1. trigonal magnesium zinc oxide MgZn₅O₆ (space group P3m1), +2% (0001) biaxial strain, out-of-plane dimension fixed: rigid-ion Morse (force field) ΔE vs. the undeformed cell 9.375 meV per atom, average in-plane stress (σxx + σyy)/2 (tensile > 0) 6.110 GPa